interstitial H near the interface of amorphous Al2O3 on ZnO(11-20) (2.7 Å into the amorphous Al2O3 from interface 1, bonded to 1 O at charge +1, bonded to 2 Al at charge -1) was studied in HSE06 hybrid DFT (remark: one site in one model; a metastable level; not converged with the cell's size; this method missed its lab check; includes rebonding), where its vertical level above valence band of ZnO (charge 0 to -1) equals 3.07 eV, its relaxation energy after the vertical transition (charge 0 to -1) equals 1.86 eV and its mass-weighted displacement ΔQ between the charge states (0/-1) equals 5.5 amu^½ Å.